Relaxed structures from a DFT study of interstitial H near the interface of HfO2 on In-terminated InAs(001)

They can include metastable forms and reference structures, such as a clean host or a free molecule. Learned potentials proposed many of the starting structures, and made any amorphous part.

A periodic cell (As40H3Hf42In48O95, charge -1), relaxed in r2SCAN:
228
Lattice="12.2171 0 0 0 12.2171 0 -0.5656 0.4822 28.2393" pbc="T T T"
O 0.838 0.719 0.028
In 12.013 2.726 0.244
In 5.87 3.255 0.202
In 8.602 6.88 0.404
In 9.284 11.888 0.443
In 2.847 0.129 0.675
In 2.756 6.509 0.754
As 10.657 7.957 1.602
As 1.196 4.617 1.703
As 7.357 4.889 1.705
As 7.343 10.775 1.779
As 10.352 1.6 1.863
As 4.549 1.666 1.922
As 4.523 8.026 1.863
As 1.312 10.698 2.011
In 2.884 3.235 3.245
In 11.9 6.219 3.196
In 9.018 9.279 3.242
In 8.841 3.292 3.268
In 5.965 0.1 3.427
In 12 0.119 3.362
In 5.892 6.333 3.363
In 2.889 9.278 3.496
As 1.349 1.702 4.808
As 10.438 4.726 4.82
As 4.338 4.778 4.841
As 1.267 7.674 4.828
As 7.442 1.715 4.89
As 7.485 7.818 4.855
As 10.439 10.831 4.87
As 4.418 10.843 4.973
In 12.028 3.215 6.333
In 12.01 9.278 6.336
In 2.837 0.185 6.387
In 8.96 0.161 6.408
In 5.867 3.24 6.367
In 2.804 6.244 6.412
In 8.952 6.259 6.381
In 5.966 9.309 6.439
As 4.335 1.73 7.917
As 10.53 1.677 7.888
As 7.391 4.768 7.903
As 4.377 7.777 7.902
As 10.493 7.773 7.904
As 1.348 10.794 7.87
As 1.267 4.751 7.952
As 7.478 10.838 7.981
In 8.99 3.246 9.347
In 5.861 0.165 9.399
In 12.026 12.3 9.388
In 2.818 3.248 9.469
In 5.876 6.286 9.47
In 12.001 6.317 9.508
In 2.875 9.298 9.455
In 9.006 9.259 9.497
As 7.447 1.72 10.811
As 1.269 1.664 10.91
As 4.295 4.831 11.011
As 10.408 4.794 10.968
As 7.41 7.779 11.034
As 10.645 10.706 10.986
As 4.418 10.814 10.966
As 1.331 7.839 11.057
In 8.925 12.252 12.192
In 5.983 3.312 12.325
In 11.921 3.19 12.396
In 2.83 12.362 12.385
In 8.912 6.273 12.612
In 5.974 9.371 12.609
In 2.789 6.335 12.663
In -0.019 9.365 12.786
As 4.496 1.683 13.684
As 10.224 1.673 13.732
As 1.247 4.578 14.027
As 7.757 10.779 13.961
As 7.346 4.687 14.131
As 10.579 7.643 14.169
As 4.309 7.963 14.165
As 1.514 11.078 14.246
In 6.04 12.37 15.103
In 11.807 0.43 15.343
In 3.096 3.167 15.275
In 8.539 2.714 15.506
In 11.525 5.529 15.52
In 5.611 6.108 15.488
In 9.479 9.349 15.836
In 3.273 9.756 15.927
O 3.913 4.939 16.042
O 11.086 10.786 16.049
O 10.061 4.137 16.138
O 5.174 10.846 16.212
O 6.72 1.722 16.426
O 2.723 1.683 16.61
O -0.123 2.032 16.769
H 8.114 9.342 16.888
O 9.464 1.675 17.18
O 1.59 9.273 17.269
O 10.852 8.357 17.524
O 5.62 6.361 17.623
O 11.788 5.354 17.68
O 8.397 6.562 17.67
Hf 10.727 3.224 17.834
O 4.201 9.061 17.769
Hf -0.231 10.117 17.759
Hf 1.458 1.676 18.038
Hf 3.856 5.341 18.061
Hf 5.718 10.399 18.177
Hf 5.868 1.857 18.269
O 4.717 3.401 18.27
O 0.759 11.948 18.279
O 2.284 3.959 18.505
Hf 10.21 6.712 18.495
O 7.557 11.416 18.537
O 4.951 12.324 18.467
O 10.131 10.882 18.61
O 2.294 6.578 18.709
Hf 9.108 0.493 18.806
Hf 7.031 6.833 19.022
Hf 2.631 8.729 19.029
O 6.941 8.918 19.021
O 9.75 4.608 19.144
O 0.128 3.082 19.206
O 7.59 2.055 19.251
Hf 0.77 5.156 19.443
O 10.05 2.133 19.642
O 2.896 10.703 19.615
O 2.659 1.377 19.653
O 0.463 9.588 19.669
Hf 8.675 9.957 19.748
O 11.777 6.88 19.908
O 9.038 7.774 19.87
O 4.365 5.163 20.016
O 7.227 5.081 20.07
O 4.467 7.855 20.129
Hf 3.511 3.257 20.196
O 5.298 10.466 20.223
Hf 8.478 3.522 20.325
O 5.099 1.926 20.393
Hf 4.218 12.17 20.419
Hf 1.2 11.399 20.451
O 11.768 12.506 20.591
O 9.035 11.852 20.745
O 2.17 4.865 20.952
O 2.07 8.17 20.97
Hf 11.539 2.36 21.122
Hf 0.058 8.243 21.322
O 10.231 9.509 21.276
O -0.34 4.521 21.383
Hf 3.405 6.575 21.384
O 6.903 7.318 21.464
Hf 5.621 8.91 21.471
O 7.672 9.787 21.698
O 1.205 2.553 21.84
O 2.634 12.177 21.8
O 5.793 12.35 21.881
O 9.705 3.211 22.003
O 6.971 3.3 22.023
O 8.873 5.833 22.039
H 0.825 6.65 22.024
Hf 8.893 7.955 22.021
Hf 10.581 11.475 22.1
O 3.742 2.894 22.241
O 0.41 10.421 22.203
Hf 6.887 5.32 22.314
O 4.992 5.673 22.463
Hf 5.516 1.967 22.573
O 11.169 1.151 22.719
O 10.814 7.413 22.699
O 4.203 8.096 22.74
Hf 1.379 4.563 22.846
Hf 10.542 5.086 22.838
Hf 7.135 11.402 23.142
Hf 2.308 1.498 23.203
O 5.58 10.108 23.231
O 2.772 5.869 23.323
O 9.024 12.225 23.416
O 0.032 5.599 23.933
Hf 9.79 1.938 23.961
O 8.575 8.054 23.984
O 4.068 1.064 24.09
O 6.693 1.062 24.074
O 10.839 10.622 24.067
O 11.033 3.497 24.165
O 1.027 0.426 24.345
O 1.874 3.214 24.288
O 6.811 5.346 24.338
Hf 4.543 6.124 24.412
Hf 0.721 10.581 24.369
Hf 4.251 9.243 24.534
O 9.784 5.731 24.706
O 0.367 8.576 24.706
O 2.738 10.575 24.708
Hf 10.57 7.804 24.82
O 8.349 3.027 24.884
O 7.734 10.538 24.964
O 5.746 7.818 25.05
O 3.18 7.639 25.245
O 4.142 4.529 25.425
O 10.608 0.944 25.517
Hf 9.586 11.199 25.646
Hf 7.456 8.59 25.712
Hf 11.556 4.797 25.75
Hf 6.975 1.816 25.941
Hf 8.226 4.866 25.887
O 9.684 9.131 26.047
O 5.036 10.435 26.037
Hf 3.888 12.242 25.962
Hf 1.341 7.359 26.096
O 1.357 5.335 26.223
Hf 0.311 0.997 26.267
Hf 2.523 3.668 26.267
O 11.506 6.815 26.283
O 0.226 11.111 26.327
O 2.408 1.44 26.507
O 8.195 0.491 26.647
O 0.25 3.113 26.569
O 8.059 6.754 26.614
O 5.255 1.241 26.681
O 6.874 3.63 26.969
O 9.982 4.321 26.991
H 2.912 6.721 27.408
O 1.016 8.446 27.74
O 6.908 8.906 27.663
O 10.073 11.177 27.665
O 3.479 11.475 27.834
O 3.35 4.055 27.982
In -0.407 10.016 28.157
In 5.157 10.109 28.192

A periodic cell (As40H3Hf42In48O95, charge -1), relaxed in r2SCAN:
228
Lattice="12.2171 0 0 0 12.2171 0 -0.5656 0.4822 28.2393" pbc="T T T"
O 0.959 0.729 0.065
In 5.882 3.254 0.237
In 12.181 2.72 0.353
In 8.599 6.888 0.408
In 9.302 11.911 0.431
In 2.79 6.53 0.741
In 2.876 0.04 0.831
As 10.665 7.948 1.586
As 1.26 4.649 1.734
As 7.367 4.9 1.692
As 10.385 1.615 1.826
As 4.548 8.037 1.846
As 7.366 10.799 1.758
As 4.575 1.658 1.938
As 1.279 10.64 2.061
In 8.865 3.3 3.248
In 11.913 6.231 3.208
In 9.031 9.29 3.231
In 2.923 3.232 3.28
In 6.003 0.103 3.446
In 11.988 0.125 3.381
In 5.911 6.338 3.364
In 2.91 9.246 3.522
As 1.362 1.698 4.788
As 10.453 4.726 4.795
As 4.369 4.787 4.84
As 1.283 7.656 4.834
As 7.505 7.824 4.83
As 7.478 1.728 4.87
As 4.433 10.84 4.947
As 10.44 10.828 4.865
In 12.046 3.219 6.317
In 12.018 9.274 6.333
In 2.851 0.178 6.373
In 8.966 0.164 6.408
In 5.894 3.235 6.362
In 2.818 6.226 6.425
In 8.971 6.264 6.363
In 5.977 9.307 6.423
As 1.359 10.792 7.844
As 4.351 1.723 7.885
As 10.545 1.686 7.859
As 1.28 4.732 7.941
As 7.414 4.771 7.876
As 4.391 7.775 7.88
As 10.498 7.773 7.887
As 7.472 10.843 7.95
In 9.012 3.256 9.325
In 5.884 6.272 9.447
In 2.874 9.284 9.431
In -0.187 12.299 9.358
In 5.862 12.375 9.377
In 2.835 3.227 9.451
In 12.014 6.314 9.482
In 8.994 9.265 9.466
As 7.455 1.723 10.77
As 1.277 1.648 10.89
As 10.648 10.7 10.94
As 4.415 10.804 10.943
As 4.31 4.813 10.984
As 10.425 4.798 10.952
As 1.332 7.834 11.036
As 7.416 7.767 11.008
In 8.986 12.298 12.123
In 6.022 3.328 12.293
In 11.937 3.188 12.37
In 2.816 12.33 12.37
In 2.799 6.325 12.624
In 8.925 6.276 12.597
In 5.928 9.308 12.565
In -0.028 9.363 12.754
As 4.507 1.677 13.62
As 10.225 1.692 13.735
As 7.693 10.841 13.842
As 1.23 4.601 14.019
As 7.356 4.684 14.135
As 10.555 7.686 14.176
As 4.274 7.963 14.187
As 1.518 11.052 14.262
In 5.996 12.37 15.088
In 3.085 3.148 15.179
In 11.832 0.422 15.28
In 5.602 6.104 15.448
In 8.5 2.692 15.487
In 11.466 5.529 15.479
In 9.317 9.559 15.561
In 3.244 9.756 15.935
O 3.939 4.872 16.055
O 11.033 10.809 16.061
O 10.014 4.139 16.178
O 5.23 10.814 16.234
O 6.67 1.664 16.472
O 2.759 1.701 16.595
O -0.146 2.037 16.775
H 8.307 9.357 16.958
O 9.428 1.659 17.204
O 1.542 9.259 17.345
O 8.365 6.541 17.636
O 11.768 5.373 17.699
O 5.593 6.36 17.656
O 10.939 8.312 17.663
Hf -0.313 10.084 17.729
Hf 10.686 3.201 17.824
O 4.112 9.091 17.827
Hf 1.459 1.695 17.975
Hf 3.904 5.279 18.034
Hf 5.681 10.372 18.168
Hf 5.831 1.795 18.278
O 4.707 3.357 18.319
O 0.782 11.959 18.28
Hf 10.15 6.684 18.438
O 2.284 3.878 18.494
O 4.873 12.276 18.509
O 2.291 6.513 18.64
O 7.52 11.408 18.565
O 10.112 10.907 18.652
Hf 9.071 0.499 18.822
Hf 7.028 6.816 19.015
O 6.903 8.888 19.007
Hf 2.554 8.689 19.069
O 0.104 3.08 19.21
O 9.727 4.603 19.168
O 7.537 2.032 19.286
Hf 0.84 5.093 19.303
O 2.546 1.275 19.677
O 10.007 2.137 19.661
O 0.418 9.652 19.707
Hf 8.629 9.96 19.724
O 2.876 10.57 19.802
O 9.021 7.76 19.852
O 4.324 5.102 20.046
O 11.699 6.818 20.044
O 7.2 5.072 20.07
Hf 3.464 3.217 20.232
O 4.333 7.89 20.167
Hf 8.439 3.512 20.335
O 5.324 10.45 20.253
Hf 1.22 11.587 20.333
O 5.014 1.885 20.434
Hf 4.226 12.111 20.475
O 11.69 12.536 20.595
H 11.434 6.185 20.744
O 8.963 11.855 20.788
O 2.089 4.912 20.959
Hf 11.501 2.392 21.114
O 1.803 7.863 21.078
O 10.219 9.555 21.252
O -0.373 4.605 21.395
Hf 3.426 6.51 21.391
Hf -0.015 8.613 21.406
O 6.87 7.298 21.452
Hf 5.597 8.896 21.486
O 7.665 9.75 21.689
O 1.181 2.557 21.832
O 2.622 12.214 21.822
O 5.796 12.351 21.894
O 9.689 3.224 22.017
O 6.938 3.298 22.03
O 8.863 5.838 22.038
Hf 8.876 7.948 21.998
Hf 10.542 11.54 22.103
O 0.415 10.483 22.198
O 3.703 2.945 22.266
Hf 6.873 5.313 22.336
O 4.966 5.628 22.488
Hf 5.479 1.965 22.596
O 10.866 7.456 22.616
O 11.154 1.191 22.726
O 4.195 8.073 22.757
Hf 1.373 4.503 22.874
Hf 10.491 5.044 22.888
Hf 7.146 11.405 23.132
Hf 2.291 1.485 23.228
O 5.573 10.113 23.214
O 2.693 5.907 23.293
O 9.026 12.25 23.449
O 0.035 5.627 23.859
Hf 9.809 1.931 24.029
O 8.597 8.064 23.951
O 4.07 1.081 24.068
O 6.686 1.063 24.069
O 10.839 10.622 24.053
O 11.051 3.503 24.192
O 0.985 0.442 24.345
O 1.845 3.201 24.303
O 6.808 5.372 24.335
Hf 4.515 6.164 24.408
Hf 0.721 10.617 24.428
Hf 4.255 9.274 24.544
O 0.386 8.586 24.647
O 9.794 5.772 24.693
O 2.742 10.611 24.701
Hf 10.584 7.839 24.788
O 8.349 3.049 24.865
O 7.734 10.532 24.941
O 5.743 7.832 25.042
O 3.177 7.669 25.233
O 4.106 4.558 25.389
O 10.638 0.94 25.551
Hf 9.584 11.202 25.649
Hf 7.461 8.585 25.712
Hf 11.54 4.825 25.768
Hf 6.978 1.829 25.932
Hf 8.223 4.877 25.916
O 9.688 9.133 26.025
O 5.035 10.448 26.038
Hf 3.89 12.264 25.99
Hf 1.345 7.372 26.087
O 1.343 5.346 26.204
O 11.513 6.851 26.249
Hf 0.352 1.018 26.316
Hf 2.526 3.683 26.28
O 0.25 11.118 26.35
O 2.418 1.479 26.415
O 8.206 0.498 26.612
O 0.234 3.129 26.598
O 8.056 6.768 26.602
O 5.263 1.26 26.677
O 6.875 3.639 26.957
O 9.96 4.385 26.956
H 2.902 6.726 27.374
O 6.926 8.924 27.64
O 10.081 11.181 27.648
O 1.027 8.46 27.716
O 3.473 11.502 27.832
O 3.371 4.071 27.969
In -0.422 9.995 28.196
In 5.176 10.121 28.206

A periodic cell (As40H3Hf42In48O95, charge +1), relaxed in r2SCAN:
228
Lattice="12.2171 0 0 0 12.2171 0 -0.5656 0.4822 28.2393" pbc="T T T"
O 0.869 0.747 0.068
In 12.068 2.749 0.323
In 5.861 3.273 0.255
In 8.575 6.908 0.42
In 9.27 11.902 0.451
In 2.832 0.114 0.77
In 2.774 6.527 0.769
As 10.647 7.967 1.605
As 1.218 4.646 1.74
As 7.361 4.904 1.727
As 7.338 10.788 1.79
As 10.348 1.611 1.865
As 4.533 8.041 1.879
As 4.544 1.677 1.95
As 1.283 10.685 2.058
In 11.889 6.237 3.209
In 2.89 3.247 3.282
In 8.846 3.302 3.281
In 9.016 9.287 3.25
In 5.972 0.11 3.445
In 11.981 0.132 3.387
In 5.896 6.341 3.383
In 2.892 9.273 3.52
As 1.352 1.702 4.821
As 10.447 4.728 4.831
As 1.27 7.668 4.842
As 7.454 1.719 4.9
As 4.352 4.782 4.863
As 7.495 7.821 4.865
As 10.437 10.828 4.886
As 4.425 10.847 4.98
In 12.036 3.215 6.337
In 12.014 9.273 6.34
In 2.845 0.184 6.392
In 8.964 0.163 6.415
In 5.878 3.236 6.376
In 2.808 6.238 6.422
In 8.96 6.259 6.385
In 5.973 9.308 6.437
As 4.35 1.72 7.927
As 10.543 1.671 7.892
As 7.408 4.76 7.91
As 4.391 7.769 7.901
As 10.503 7.765 7.914
As 1.362 10.783 7.869
As 1.281 4.737 7.961
As 7.488 10.83 7.983
In 9.01 3.243 9.342
In 2.891 9.287 9.44
In -0.179 12.284 9.37
In 5.877 12.367 9.394
In 2.831 3.233 9.467
In 5.886 6.274 9.458
In 12.013 6.301 9.499
In 9.012 9.254 9.489
As 7.477 1.698 10.805
As 1.286 1.631 10.902
As 4.316 4.816 11.009
As 10.436 4.776 10.976
As 1.354 7.82 11.045
As 7.429 7.758 11.033
As 10.676 10.677 10.983
As 4.44 10.789 10.965
In 9.009 12.272 12.16
In 6.027 3.31 12.293
In 11.948 3.154 12.376
In 2.838 12.321 12.364
In 2.805 6.316 12.639
In 8.954 6.276 12.597
In 5.944 9.293 12.587
In 0.011 9.326 12.768
As 4.508 1.674 13.619
As 10.261 1.65 13.769
As 7.688 10.845 13.896
As 1.256 4.565 14.009
As 7.399 4.665 14.106
As 10.567 7.692 14.197
As 4.29 7.946 14.191
As 1.537 11.039 14.245
In 5.976 12.393 15.111
In 3.115 3.137 15.213
In 11.861 0.382 15.344
In 11.465 5.488 15.399
In 5.661 6.095 15.415
In 8.538 2.684 15.503
In 9.348 9.623 15.559
O 4.039 4.843 16.013
In 3.239 9.74 15.953
O 11.119 10.733 16.104
O 10.034 4.133 16.162
O 5.192 10.823 16.204
O 6.724 1.702 16.44
O 2.763 1.653 16.572
O -0.123 2.036 16.755
H 8.658 9.212 17.094
O 9.457 1.658 17.211
O 1.548 9.298 17.354
O 11.78 5.448 17.559
O 5.683 6.377 17.605
O 8.428 6.575 17.605
Hf 10.712 3.185 17.827
O 4.141 9.124 17.81
Hf -0.22 10.23 17.878
Hf 1.485 1.714 17.982
Hf 4.038 5.267 18.005
Hf 5.709 10.393 18.158
O 0.78 11.994 18.241
Hf 5.892 1.807 18.276
O 4.81 3.381 18.324
O 2.377 3.835 18.381
O 2.406 6.514 18.4
Hf 10.16 6.529 18.493
O 7.56 11.422 18.517
O 4.925 12.304 18.486
O 11.278 8.297 18.628
O 10.131 10.921 18.641
Hf 9.112 0.505 18.867
O 6.957 8.899 18.933
Hf 1.025 5.185 19.024
Hf 7.087 6.835 19.013
O 9.697 4.605 19.137
Hf 2.585 8.809 19.101
O 0.125 3.167 19.165
O 7.559 2.013 19.325
O 2.562 1.309 19.683
O 10.013 2.199 19.659
Hf 8.637 9.97 19.725
O 0.556 9.87 19.82
O 2.911 10.684 19.786
O 9.02 7.662 19.894
O 7.186 5.076 20.045
O 4.263 5.131 20.053
O 11.655 6.279 20.09
O 4.263 7.941 20.165
O 5.363 10.45 20.224
Hf 3.45 3.22 20.262
O 5.017 1.915 20.441
Hf 8.412 3.516 20.374
O 11.689 0.378 20.506
Hf 1.26 11.68 20.522
Hf 4.28 12.14 20.464
Hf -0.362 8.277 20.713
H 11.612 5.509 20.816
O 1.633 7.765 20.78
O 8.986 11.852 20.769
O 1.962 4.941 20.872
Hf 11.502 2.387 21.123
O 10.219 9.561 21.189
Hf 3.32 6.548 21.368
O 6.814 7.314 21.424
Hf 5.551 8.911 21.503
O 11.771 4.453 21.612
O 7.66 9.751 21.674
O 1.217 2.522 21.808
O 2.761 12.268 21.879
O 5.828 12.363 21.894
O 6.891 3.316 22.025
Hf 8.821 7.933 22.019
O 9.609 3.188 22.054
O 8.772 5.817 22.076
Hf 10.593 11.521 22.119
O 3.712 3.002 22.279
Hf 6.79 5.322 22.342
O 0.407 10.82 22.268
O 4.898 5.727 22.48
O 10.819 7.427 22.499
Hf 5.471 1.962 22.623
O 11.146 1.199 22.723
O 4.059 8.167 22.715
Hf 1.312 4.518 22.864
Hf 10.389 5.049 22.977
O 2.613 5.954 23.242
O 5.569 10.114 23.218
Hf 7.153 11.401 23.155
Hf 2.303 1.534 23.274
O 9.04 12.21 23.444
O -0.022 5.629 23.891
Hf 9.748 1.933 24.008
O 8.585 8.082 23.961
O 6.707 1.061 24.078
O 4.085 1.154 24.121
O 10.791 10.515 24.056
O 1.806 3.243 24.314
O 10.952 3.512 24.276
O 6.756 5.357 24.335
O 1.007 0.497 24.391
Hf 4.444 6.19 24.41
Hf 0.703 10.644 24.359
Hf 4.213 9.3 24.538
Hf 10.618 7.932 24.74
O 0.411 8.636 24.702
O 2.723 10.656 24.703
O 9.747 5.818 24.754
O 8.312 3.052 24.897
O 5.717 7.847 24.992
O 7.712 10.535 24.968
O 3.153 7.686 25.243
O 4.038 4.589 25.386
O 10.594 0.928 25.531
Hf 7.435 8.574 25.714
Hf 9.572 11.188 25.665
Hf 11.511 4.874 25.799
Hf 8.187 4.879 25.938
Hf 6.952 1.82 25.961
O 9.657 9.115 26.044
Hf 3.849 12.27 26.016
Hf 1.317 7.419 26.126
O 4.994 10.455 26.052
O 1.308 5.389 26.245
O 11.491 6.915 26.231
Hf 0.293 1.033 26.31
Hf 2.474 3.713 26.311
O 0.186 11.149 26.33
O 2.389 1.498 26.497
O 8.186 0.497 26.644
O 0.208 3.163 26.612
O 7.957 6.753 26.637
O 5.247 1.236 26.711
O 6.843 3.633 26.988
O 9.936 4.407 27.013
H 2.901 6.762 27.406
O 6.889 8.933 27.648
O 10.045 11.168 27.676
O 1.007 8.481 27.776
O 3.448 11.502 27.861
O 3.356 4.103 27.983
In -0.418 10.041 28.183
In 5.15 10.129 28.209

A periodic cell (As40H3Hf42In48O95, charge +1), relaxed in r2SCAN:
228
Lattice="12.2171 0 0 0 12.2171 0 -0.5656 0.4822 28.2393" pbc="T T T"
O 0.896 0.746 0.047
In 5.892 3.271 0.23
In 12.059 2.77 0.266
In 8.622 6.888 0.429
In 9.287 11.921 0.472
In 2.863 0.102 0.764
In 2.76 6.537 0.769
As 10.668 7.97 1.623
As 1.216 4.643 1.722
As 7.373 4.906 1.717
As 7.353 10.799 1.794
As 10.377 1.633 1.858
As 4.564 1.682 1.938
As 4.53 8.041 1.873
As 1.3 10.689 2.05
In 11.911 6.235 3.22
In 2.897 3.251 3.264
In 8.86 3.307 3.281
In 9.026 9.3 3.258
In 5.979 0.12 3.45
In 12 0.145 3.381
In 5.903 6.348 3.377
In 2.902 9.283 3.526
As 1.357 1.721 4.816
As 10.446 4.744 4.832
As 4.348 4.795 4.85
As 1.275 7.685 4.845
As 7.456 1.735 4.899
As 7.492 7.836 4.86
As 10.444 10.852 4.879
As 4.426 10.862 4.982
In 12.034 3.23 6.34
In 12.012 9.295 6.343
In 2.84 0.201 6.394
In 8.964 0.177 6.419
In 5.873 3.253 6.372
In 2.809 6.252 6.424
In 8.954 6.276 6.387
In 5.971 9.323 6.443
As 4.338 1.745 7.922
As 10.533 1.695 7.892
As 7.393 4.784 7.905
As 4.38 7.791 7.903
As 10.493 7.79 7.908
As 1.349 10.812 7.873
As 1.269 4.762 7.96
As 7.478 10.853 7.984
In 8.991 3.265 9.342
In 5.859 0.175 9.396
In 2.876 9.311 9.444
In 12.026 12.317 9.383
In 2.818 3.259 9.469
In 5.872 6.295 9.465
In 11.996 6.327 9.502
In 9.001 9.272 9.492
As 7.445 1.736 10.803
As 1.26 1.682 10.912
As 4.294 4.842 11.013
As 10.403 4.81 10.971
As 1.333 7.848 11.047
As 7.41 7.782 11.032
As 10.646 10.715 10.981
As 4.415 10.821 10.966
In 8.951 12.29 12.161
In 5.989 3.327 12.313
In 11.919 3.214 12.392
In 2.82 12.37 12.362
In 2.777 6.34 12.646
In 8.915 6.29 12.61
In 5.947 9.345 12.585
In -0.026 9.36 12.759
As 4.481 1.701 13.658
As 10.211 1.702 13.734
As 7.697 10.841 13.908
As 1.217 4.62 14.038
As 7.329 4.709 14.141
As 10.553 7.691 14.176
As 4.296 7.958 14.175
As 1.504 11.078 14.224
In 5.982 12.391 15.104
In 3.074 3.188 15.225
In 11.804 0.423 15.293
In 8.511 2.739 15.49
In 11.491 5.585 15.524
In 5.581 6.105 15.506
In 9.345 9.509 15.642
In 3.244 9.762 15.888
O 11.044 10.8 16.042
O 10.069 4.148 16.136
O 3.899 4.923 16.09
O 5.154 10.839 16.22
O 6.681 1.707 16.447
O 2.723 1.714 16.589
O -0.158 1.993 16.776
H 8.231 9.31 16.947
O 9.408 1.706 17.189
O 1.593 9.284 17.286
O 10.945 8.328 17.614
O 11.793 5.385 17.703
O 5.632 6.316 17.681
O 8.477 6.541 17.697
Hf -0.28 10.094 17.721
Hf 10.696 3.215 17.812
O 4.17 9.043 17.767
Hf 1.45 1.68 17.996
Hf 3.881 5.269 18.096
Hf 5.708 10.382 18.16
Hf 5.837 1.819 18.273
O 4.676 3.345 18.294
O 0.789 11.94 18.273
O 7.536 11.397 18.513
O 4.911 12.285 18.497
O 2.271 3.908 18.573
Hf 10.271 6.73 18.561
O 10.121 10.889 18.623
O 2.309 6.551 18.725
Hf 9.085 0.5 18.799
Hf 7.097 6.802 19.008
Hf 2.643 8.688 18.987
O 6.92 8.88 19.006
O 0.103 3.059 19.184
O 9.784 4.588 19.183
O 7.549 2.025 19.277
Hf 0.742 5.092 19.418
O 2.583 1.244 19.656
O 10.033 2.113 19.655
O 0.442 9.638 19.677
Hf 8.626 9.974 19.726
O 2.908 10.556 19.765
O 9.063 7.809 19.905
O -0.368 6.891 20.04
O 4.38 5.053 20.084
O 7.257 5.077 20.094
O 4.337 7.903 20.189
O 5.35 10.455 20.226
Hf 3.418 3.181 20.273
Hf 8.472 3.494 20.328
O 5.014 1.897 20.437
Hf 1.233 11.525 20.35
Hf 4.244 12.117 20.465
O 11.733 12.528 20.59
H 1.34 7.146 20.651
O 8.988 11.863 20.738
O 2.121 5.003 20.987
Hf 11.545 2.391 21.1
O 1.819 7.83 21.158
Hf -0.213 8.592 21.328
O 10.207 9.591 21.263
O -0.29 4.522 21.377
Hf 3.578 6.451 21.432
O 6.868 7.301 21.49
Hf 5.619 8.921 21.5
O 1.297 2.555 21.744
O 7.668 9.775 21.703
O 2.643 12.176 21.816
O 5.805 12.356 21.901
O 6.98 3.28 22.042
O 9.726 3.252 21.995
O 8.885 5.876 22.061
Hf 8.828 7.971 22.052
Hf 10.554 11.585 22.102
O 0.411 10.437 22.175
O 3.734 2.965 22.301
Hf 6.94 5.285 22.37
Hf 5.496 1.972 22.603
O 5.035 5.588 22.55
O 11.224 1.211 22.725
O 10.826 7.492 22.666
Hf 10.577 5.119 22.806
O 4.239 8.059 22.772
Hf 1.433 4.497 22.883
Hf 2.306 1.463 23.215
O 5.583 10.12 23.231
Hf 7.147 11.439 23.181
O 2.769 5.88 23.32
O 9.021 12.334 23.374
O 0.096 5.673 23.811
Hf 9.84 1.985 23.991
O 8.584 8.074 24.005
O 10.831 10.682 24.038
O 4.068 1.061 24.072
O 6.677 1.074 24.1
O 11.111 3.544 24.12
O 1.862 3.169 24.304
O 1.02 0.431 24.352
O 6.87 5.363 24.372
Hf 0.715 10.606 24.409
Hf 4.549 6.149 24.463
Hf 4.268 9.266 24.563
O 9.838 5.751 24.678
O 0.362 8.599 24.702
O 2.737 10.58 24.726
Hf 10.576 7.834 24.838
O 8.385 3.051 24.887
O 7.777 10.569 24.964
O 5.765 7.833 25.083
O 3.196 7.656 25.255
O 4.154 4.53 25.423
O 10.639 0.981 25.532
Hf 11.595 4.826 25.716
Hf 9.628 11.24 25.694
Hf 7.469 8.622 25.751
Hf 8.271 4.893 25.916
Hf 7.006 1.848 25.958
Hf 3.914 12.266 25.998
Hf 1.355 7.386 26.104
O 9.718 9.164 26.058
O 5.06 10.447 26.051
O 1.387 5.353 26.159
Hf 0.348 1.027 26.305
Hf 2.543 3.673 26.289
O 11.534 6.827 26.267
O 0.188 11.124 26.329
O 2.429 1.461 26.474
O 0.272 3.141 26.573
O 8.119 6.791 26.614
O 8.224 0.513 26.651
O 5.277 1.28 26.682
O 6.918 3.66 26.981
O 10.041 4.356 26.964
H 2.89 6.727 27.411
O 1.02 8.471 27.741
O 6.927 8.918 27.683
O 10.082 11.202 27.697
O 3.493 11.503 27.845
O 3.371 4.079 27.983
In -0.416 10.015 28.201
In 5.169 10.12 28.229
